Rh-In-Sn compound Rh4In3Sn (space group #139) by r²SCAN → mean Bader charge (Rh) -0.70 e, mean Bader charge (In) 0.70 e, mean Bader charge (Sn) 0.69 e
Mn-Co compound MnCo5 (space group #12) by r²SCAN → states at the Fermi level 0.79 per eV per atom